Calculated properties

1. interfacial C in the Rh(111)/N-TaN(0001) coincidence interface (N-terminated TaN, WC structure type), substitutional solute on the Rh sublattice at 0.3 Å from the interfacial plane, 1.00 nm² per solute, 16:13 supercell matching, rotation 13.9°, in-plane strain in TaN of 1.5% and 1.5%: r²SCAN (remark: not checked against measurements; an idealized interface, with no sites tried inside the TaN; the solute relaxes over 1 Å off that site) ΔE$_{seg}$ from a bulk Rh interstitial site (negative = attractive) 0.55 eV
2. coherent Rh(111)/Ru(0001) interface doped with N, one solute per 0.75 nm² of interface, lattice-matched at 1:1 surface cells with a 0° twist, mismatch strain of -0.6% and -0.6% taken up by Ru: RPBE (remark: not checked against measurements; an idealized interface, with no sites tried inside the Ru) E$_{seg}$ at the most stable segregation site, relative to an interstitial site in bulk Rh (negative if bound) -0.13 eV
3. B at the Σ9 (114)[1-10] symmetric tilt grain boundary in fcc Rh, one solute atom per 1.23 nm²: r²SCAN (remark: this method missed its lab check) E$_{seg}$ at the most stable segregation site, relative to an interstitial site in bulk Rh (negative if bound) -0.62 eV
4. B solute at the Rh(111)∥bcc-Ta(110) CSL interface, one solute per 0.75 nm² of interface, lattice-matched at 6:5 surface cells with a 19.5° twist, mismatch strain of -0.4% and -2.4% taken up by Ta: GGA-PBEsol (remark: not checked against measurements; an idealized interface, with no sites tried inside the Ta) E$_{seg}$ at the most stable segregation site, relative to an interstitial site in bulk Rh (negative if bound) -0.28 eV